GaNO4 (space group No. 82), (100) facet, 4.5 Å film | PBE | theoretical VBM–CBM gap: 3.26 eV
elemental gallium, (0001) thin film, about 12 Å thick, with Al for the outermost Ga | vdW-DF2 | theoretical VBM–CBM gap: 0.00 eV
WMo2VS6O2 (space group Cm) | r2SCAN | theoretical VBM–CBM gap: 0.00 eV
HgCd2Mg2SSe4 (space group No. 6) | HSE06 | theoretical VBM–CBM gap: 1.42 eV